DFT results

| crystal | space group | case | method | remark | mean electron effective mass [electron masses] |
|---|---|---|---|---|---|
| Ga2AlB2As5 | Cm, No. 8 | -0.5% biaxial strain in the (010) plane | PBEsol | doubtful: the gap is so narrow that the bands may be inverted | 0.35 |
| RbBrCl2 | R-3m | -2% biaxial strain in the (0001) plane | LDA | - | 0.92 |
| TlLi2BiCl6 | R-3, No. 148 | at 2 GPa | r2SCAN | - | 0.76 |
| FrLi3S2 | P-3m1, No. 164 | - | vdW-DF2 | - | 0.38 |
| thiocarbamide | P21/c, No. 14 | - | r2SCAN+D4 | - | 1.08 |
| AgBGeS4 | I-4, No. 82 | - | r2SCAN | - | 0.44 |
| C28H12F4N4O2S2 | P-1 | at 4 GPa | rVV10 | doubtful: the cell isn't fully relaxed | 1.29 |
| sodium aluminum dioxide | P63/mmc, No. 194 | on the lattice of AgAlO2 | PBEsol+D3 | - | 0.36 |
| LiGaC | P63/mmc, No. 194 | - | PBEsol | - | 0.26 |
| LiScHf2O6 | R3, No. 146 | - | LDA | - | 1.62 |
| KAlSiO4 | I-4, No. 82 | -1.5% biaxial strain in the (001) plane | optB88-vdW | - | 0.50 |
| Cd5S3Te2 | Imm2 | - | r2SCAN | - | 0.11 |